## Cd8P15Te (space group P1, No. 1)
DFT (r2SCAN) results
lattice constant a: 7.562 Å
lattice constant b: 7.647 Å
lattice constant c: 10.05 Å